Calculated properties

| crystal | symmetry | functional | remark | calculated band gap [eV] |
|---|---|---|---|---|
| SmMoO₄F | No. 14 | HSE06 hybrid DFT | 4f levels left out | 5.3 |
| TaNb₂O₆ (tantalum niobium oxide) | No. 136 | HSE06 hybrid DFT | - | 0.4 |